* galena (PbS), Gd_{Pb} defect, under the most favourable growth conditions for the dopant, Δμ_Gd = -4.04 eV and Δμ_Pb = 0 eV relative to the elemental phases: r2SCAN+rVV10 with HSE06 band edges (remark: the guest's 4f shell is frozen; not checked against measurements) defect formation energy ΔHD,q (q = +1, EF = EV) -0.59 eV, formation energy ΔEf with the Fermi level at the center of the bandgap -0.18 eV
* two-step (AB) thermal ALD of Co on single-crystal Co(0001), A = Co(CO)3(NO), B = N2O, doses: 10 Pa for 2 s then 100 Pa for 10 s, with 5 s purges: a mean-field microkinetic model on r2SCAN+rVV10//rev-vdW-DF2 (worse than guessing on published processes) (remark: this model missed its lab check; the model has no sink for the precursor's carbon, so any that stays limits growth; self-limited growth, with solid CoN (which is unstable to its elements at 300 °C, and so stands for an impure film) favoured) net growth per cycle of cobalt at a deposition temperature of 100 °C 0.47 atoms/nm²
* 4H-SiC, nearest-neighbor Cl_{C}–Ga_{Si} pair, 4H polytype, q = +1, S = 1/2, C(h)–Si(h) pair, ≈Cs point group: DD-PBE0 on HSE06 geometries total spin-up minus spin-down population of the C atoms 0.29 electrons, total spin-up minus spin-down population of the Cl atoms 0.02 electrons, total spin-up minus spin-down population of the Ga atoms 0.00 electrons, total spin-up minus spin-down population of the Si atoms 0.69 electrons
* (010)-oriented monoclinic HfO2 between two (001)-oriented TiN electrodes, O atom (bonded to 3 Hf at 2.02 to 2.26 Å; 2.4 Å from the defect's centre; 4.5 Å into the monoclinic HfO2(010) from the electrode's outer plane) at an O vacancy (4.4 Å into the monoclinic HfO2(010) from the electrode's outer plane) in a stack: LAK ΔSCF on r2SCAN geometries (remark: atoms' shifts narrowly missed their lab check; one small model of the interface; the stack has a lower, rebuilt form; the oxide's binding energies are probably too high) Fermi-level-referenced O 1s binding energy (calibrated with one measured line) 531.11 eV
* In-Zn-O in the amorphous phase (In:Zn at. ratio 1:3), 19 O atoms (those within 4 Å of the defect) at an O vacancy holding two H (charge 0; as two H on metals; the missing O was bonded to 1 In and 3 Zn; nearest metals In at 2.0 Å, Zn at 2.1 Å, Zn at 2.1 Å, Zn at 2.3 Å and In at 3.3 Å): DFT-r2SCAN (remark: not checked against measurements; a learned potential made the glass) site-averaged initial-state O 1s CLBE shift relative to the same sites without the defect -0.02 eV
* reconstructed bare monoclinic HfO2(001) with O then replaced by 2 F at 8.5 per nm², recoil ejection of F from the surface, 1.06 nm² slab at 0 K, F launched at 16.88 eV along the outward normal from 2.54 Å below the top atom, 3 bonds to substrate Hf, single run: r2SCAN molecular dynamics local magnetic moment in the atomic spheres of the F at 45.11 fs 0.36 μ_B, local magnetic moment in the atomic spheres of the F at 58.26 fs 0.41 μ_B, local magnetic moment in the atomic spheres of the F at 72.76 fs 0.43 μ_B, local magnetic moment in the atomic spheres of the F at 88.09 fs 0.49 μ_B
* Si–Ge bond oxidation in Si(OH)3-Ge(SiH3)3 (SiGe model cluster) by aqueous HO2⁻, 3 additional explicit water molecules, 1 M etchant, stepwise oxidation: LC-ωPBE-D3(BJ)/SMD//B3LYP-D4 (remark: this method missed its lab check; the change with temperature is unreliable; another path, with a much lower barrier, may be taken instead; ωB97M-V's barriers for Ge and SiGe are far above those from measured etch rates) common logarithm of the transition-state theory (TST) rate per bond per second in 1 molar etchant at 80 °C 3.8
* Ga-Zn-O in the amorphous phase (Ga:Zn at. ratio 1:2), O atom (of those within 4 Å) whose 1s level changes most at an O vacancy holding one H (charge -1; with two electrons trapped on metals): DFT-r2SCAN (remark: such values missed their lab check; a learned potential made the glass; some sites may ionize in a larger cell; some sites include a lasting rearrangement of the glass; most sites are probably less stable than at charge +1) size of the quadrupole coupling C_Q of ¹⁷O, mean over the 6 sites where it's bonded to 4 Zn 1.86 MHz
* amorphous InGaZnO_x (In/Ga/Zn molar ratio 3/2/1), In atom (bonded to 6 O; 2.65 Å from the defect) at an O vacancy (charge +2; the missing O was bonded to 1 In, 1 Ga and 2 Zn; nearest metals Ga at 2.3 Å, Zn at 2.3 Å, Zn at 2.5 Å, In at 2.6 Å and Zn at 3.1 Å): DFT-r2SCAN (remark: such values missed their lab check, which had only other elements; a learned potential made the glass) C_Q(¹¹⁵In) -210 MHz, quadrupole asymmetry parameter η 0.59
* wurtzite AlN (P63mc, #186), nearest-neighbor Ga_{Al}–Li_{Al} pair, charge -1, spin 1/2, about Cs symmetry, nucleus: N with 3 Al at 1.88 to 1.89 Å and 1 Ga at 1.97 Å, 2.97 Å from the atom with the most spin: r2SCAN on HSE06 geometries (remark: in a test radical the isotropic part was over 25% off the all-electron value) isotropic hyperfine parameter A_iso of ¹⁴N 4.25 MHz, ¹⁴N anisotropic hyperfine constant b (A∥ = a + 2b) 2.64 MHz
* gaseous Fe(CO)4(N2), name: tetracarbonyl(dinitrogen)iron: binary-encounter-Bethe (BEB) theory on G0W0 levels//ωB97X-D3(BJ) (remark: not checked against measurements) total electron impact ionisation cross-section at 8 eV 0.000692 Å², total electron impact ionisation cross-section at 10 eV 0.402 Å², total electron impact ionisation cross-section at 12 eV 0.939 Å², total electron impact ionisation cross-section at 15 eV 1.68 Å², total electron impact ionisation cross-section at 20 eV 4.52 Å², total electron impact ionisation cross-section at 30 eV 10.2 Å²
* alpha-Al2O3 (R-3c, #167), nearest-neighbor Hf_{Al}–Hf_{Al} pair, charge 0, spin 1, about Ci symmetry, nucleus: Hf with 6 O at 2.05 to 2.17 Å, part of the defect and with the most spin, mean of 2 alike: DFT-HSE06 (remark: hardly checked against measurements for such a metal; the ground state is unsure; the orbital term is left out, and may be large; the isotropic part lacks core polarization) ¹⁷⁷Hf principal hyperfine coupling constant (smallest in magnitude) 6.20 MHz, ¹⁷⁷Hf principal hyperfine coupling constant (middle by magnitude) 8.05 MHz, largest-magnitude principal value of the ¹⁷⁷Hf hyperfine tensor 30.9 MHz
* wurtzite GaN, W_{Ga} defect, charge +1, spin 1, about C3v symmetry, nucleus: Ga with 4 N at 1.93 to 1.98 Å, 3.24 Å from the atom with the most spin, mean of 6 alike: PBEsol on HSE06 geometries ⁶⁹Ga quadrupole coupling constant 13.6 MHz, Voronoi atomic spin population ρ 0.017 electrons
* additional molybdenum atom in the amorphous Ta50Si20N30 matrix, relaxed from the largest voids, site-averaged: PBEsol on r2SCAN geometries (remark: the same calculation in r2SCAN missed its lab check; a learned potential made the glass; the glass settled further at some sites; a lower path may be missing; an estimate, as the glass settled further at some sites; single hops understate the barrier to diffusion) E_sol(TS) of the lowest-barrier hop, ref. bulk Mo 2.24 eV
* amorphous Si36O75H6 cell representing SiO2 with one OH per six silicon atoms, reaction Si-OH + CH3OH → Si-OCH3 + H2O of one molecule with one Si-OH bond, at a representative 1.61 Å Si–O bond, with the attacked Si coordinated by 4 O, and the leaving O by 1 H and 1 Si at 122° to that bond: rev-vdW-DF2 on r2SCAN+rVV10 geometries (remark: the same calculation in r2SCAN+rVV10 missed its lab check on reaction energies; the glass is a bond-switching model) energy of reaction (referenced to the free gas and pristine glass, with the byproduct desorbed to the gas phase, negative when favorable) 0.11 eV
* RhCl(PF3)2(ads) → Rh(PF3)2(ads) + Cl(ads) on Rh(211) at a H precoverage of 11.2 nm⁻², slab cell with a surface area of 1.78 nm²: optB88-vdW//rev-vdW-DF2 (remark: the same calculation in rev-vdW-DF2 missed its lab check on clean surfaces' barriers; no saddle, as the path falls straight to the products; a reactant or product has no intact minimum) highest energy on the proposed pathway, relative to the vapor-phase reactant -3.43 eV
* Ruddlesden-Popper form of Ba4Ti3O10, (001) growth plane, -2% equibiaxial in-plane strain, Fmm2: DFT-PBEsol (remark: not checked against measurements) deformation energy vs. the unstressed lattice 123.6 meV per formula unit, average in-plane stress (tensile positive) -4.8 GPa
* amorphous InGaZnO_x (In/Ga/Zn molar ratio 2/3/1), Ga atom (bonded to 4 O; 3.85 Å from the defect) at an O vacancy holding two H (charge 0; as two H on metals; the missing O was bonded to 1 In, 2 Ga and 1 Zn; nearest metals Ga at 2.0 Å, Ga at 2.2 Å, In at 2.3 Å, Zn at 2.8 Å and Ga at 3.4 Å): DFT-r2SCAN (remark: such values missed their lab check; a learned potential made the glass) gallium-71 quadrupolar coupling C_Q -15.4 MHz, quadrupole asymmetry parameter η 0.74
* GeSe with an amorphous structure, reaction Ge-Ge + CH3OH → Ge-OCH3 + H-Ge of one molecule with one Ge-Ge bond, on average for 3 bonds taken as representative: r2SCAN on r2SCAN+rVV10 geometries (remark: the same calculation in r2SCAN+rVV10 missed its lab check on reaction energies; a learned potential made the glass; many such bonds gave no path; at some sites the attacked bond doesn't fully break; at some sites it includes a lasting rearrangement of the glass) reaction energy ΔE referenced to the isolated molecule and the bare glass, negative if favorable 1.53 eV
* α-cristobalite SiO2(101) with a single-silanol density of 4.9 nm⁻², band of the bend of OH bonded to Si (mixed with the Si-O stretch of OH bonded to Si; motion of the slab's own bonds; the 3rd highest in wavenumber of 3 such; 2 modes per cell) at the reacting site before the step Hf-O-H* + ZrCl4 → Hf-O-ZrCl3* + HCl (earlier: HfCl4 binds at O-H and loses Cl as HCl, then H2O replaces the grafted group's Cl with OH, releasing HCl (three times)), 1.6 nm² per periodic cell: DFT-PBEsol (remark: not checked against measurements; rough, from few k-points) per-cell infrared absorption intensity summed over x and y in the surface plane 150 km/mol
* the reaction Ni(iPr-amd)2* → Ni(CH3CH(CH2)NC(CH3)NCH(CH3)CH3)(iPr-amd)* + H* on Al/Ni-terminated NiAl(110) precovered with 0.6 iPr-amd per nm², 1.64 nm² cell, iPr-amd: N,N'-diisopropylacetamidinate: harmonic transition-state theory on r2SCAN+rVV10//rev-vdW-DF2 (remark: the same calculation in rev-vdW-DF2 missed its lab check on clean surfaces' barriers; the layer rearranges into a higher form than its reference, and a lower one may exist; may be too fast, as any rise to the separated fragments isn't counted) log₁₀ of the forward rate constant kf (s⁻¹) at 200 °C 4.5, log₁₀ of the forward rate constant kf (s⁻¹) at 300 °C 6.0, log₁₀ of the forward rate constant kf (s⁻¹) at 400 °C 7.1
* the third transition state in the aqueous cleavage of the Si-Si bond of Si(SiH3)F2-SiH3 (a cluster model of silicon) by OH⁻, 6 further explicit waters, etchant at 1 mol/L, associative path; at this point: 2 H transfers: B3LYP-D4/C-PCM d(Si–Si) for the bond to the leaving group 5.722 angstrom, imaginary frequency (absolute value) 595 cm⁻¹
* V2AlC (P63/mmc, #194), Zr_{Al} defect: optB86b-vdW on r2SCAN geometries (remark: not checked against measurements) Zr impurity formation energy, referenced to bulk Zr and bulk Al 1.01 eV
* zincblende GaAs (F-43m, #216), nearest-neighbor Si_{As}–V_{Ga} pair, total magnetic moment 0 μB for q = 0 and 1 μB for q = -1: DFT-HSE06 (remark: it has rearranged away from the named sites; the same atoms are lower as another defect; one charge is never the lowest (negative U); one vibration describes it poorly; from an extrapolated curve; such barriers missed their lab check, and real ones can be far lower) Marcus barrier for conduction-band electron capture by the 0 charge state 0.00 eV, activation barrier for capture of a hole at charge -1, Marcus model 0.00 eV
* Si-doped layered hexagonal ZnO with charge-compensating cation vacancies (Si on 4.17%, vacancies on 4.17% of cation sites), layers held flat, zero stress, one Zn44Si2O48 special quasirandom structure (SQS): r2SCAN+rVV10 (remark: not checked against measurements) energy above the wurtzite phase 96.9 meV per formula unit
* H2* → 2 H* on Ru(10-15) with 1.8 nm⁻² of preadsorbed 2,4-dimethylpentadienyl, 1.69 nm² cell, dmpd: 2,4-dimethylpentadienyl: rev-vdW-DF2 (remark: this method missed its lab check on clean surfaces' barriers; an adsorbed state may be short-lived; it may split as it lands) ETS − EIS, with the adsorbed reactant as initial state 0.00 eV
* SnS-type SnSiSSe monolayer with Si and S on top and Sn and Se on the bottom, in a form that is relaxed from a start with the two planes slid opposite ways, and the metals close together between the chalcogens, on the polar form's lattice: DFT (LDA) (remark: not checked against measurements; the gap closes away from the polar form, so it's sensitive to the k-mesh) total energy minus that of the polar form -377.36 meV per 4-atom cell
* glassy In2O3, O atom (bonded to 4 In; 2.69 Å from the defect) at interstitial H (charge -1; as H on metal; nearest metals In at 2.0 Å, In at 2.1 Å, In at 2.4 Å, In at 2.8 Å and In at 3.3 Å): DFT-r2SCAN (remark: such values missed their lab check; a learned potential made the glass; usually not the lowest form at this charge) ¹⁷O QCC (C_Q) 3.30 MHz, quadrupole asymmetry parameter η 0.18
* OH- and NH-covered beta-phase Si3N4(0001) (6.0 and 6.0 per nm², respectively), Al atom (bonded to O and 2 C, and to O of the surface) of intact adsorbed AlMe2(OiPr), coverage 0.67 × 10¹⁴ cm⁻²: PBEsol ΔSCF on r2SCAN+rVV10 geometries (remark: its lab check passed, but had no case like this; the surface is metastable, as it has a lower form; its calibration, in a metal, may not carry over) Al 2p3/2 binding energy (referenced to the vacuum level of the adsorbate-free surface, calibrated to one measured line) 78.48 eV
* borosilicate glass with four B to 15 Si (modelled as Si30B8O72), reaction B-O + H2 → B-H + H-O of one molecule with one B-O bond, lowest found in a search over such bonds: PBE0-D3(BJ) on r2SCAN+rVV10 geometries (remark: barely checked against measurements; the glass is a bond-switching model; probably about 0.2 eV too low, to judge by coupled cluster on molecules) transition state energy ETS (referenced to the free gas and pristine glass) 1.74 eV
* amorphous In-Zn oxide (In:Zn = 1:2), In atom (bonded to 5 O; to 6 O without the defect; 2.32 Å from the defect) at an O vacancy (charge +2; the missing O was bonded to 1 In and 3 Zn; nearest metals Zn at 1.9 Å, Zn at 2.3 Å, In at 2.3 Å, Zn at 2.6 Å and Zn at 2.9 Å): DFT-r2SCAN (remark: such values missed their lab check, which had only other elements; a learned potential made the glass) C_Q(¹¹⁵In) -149 MHz, quadrupole asymmetry parameter η 0.40
* otherwise H-passivated (111) surface of Si, gain peak (mostly the scissor of BH2 bonded to Si) in the infrared difference spectrum (after less before, reacting groups only, field normal to the surface, 20 cm-1 line width) of the step BH3(g) → BH2* + H* (at two neighbouring top atoms (bare Si and bare Si)), 1.2 nm² per periodic cell: r2SCAN+rVV10 (remark: the product may have lower forms) vibrational frequency in the harmonic approximation 1132 cm⁻¹